DFT results

| crystal | space group | functional | remark | heat of formation [eV per atom] | measured |
|---|---|---|---|---|---|
| tetragonal Zn5Zr4Hf | P4/mmm | vdW-DF | doubtful: it includes the strain energy of another functional's geometry | -0.2 | - |
| tetragonal mercury selenide (HgSe) | I4/mmm | DFT-PBEsol | - | 0.0 | HgSe (sphalerite, F-43m): formation enthalpy -58.6 kJ/mol |
| Li3AuF6 | R3 | DFT (r2SCAN) | doubtful: a missing or small moment may come from starting with too little spin, or none | -2.3 | - |
| tetragonal HfLa3N2 | I4/mmm | WC | doubtful: it includes the strain energy of another functional's geometry | -1.1 | - |